{"formula": "C12H4Sb2Se2", "sg": "P-1", "xc": "r2SCAN+rVV10", "heat of formation [eV per atom]": 0.44}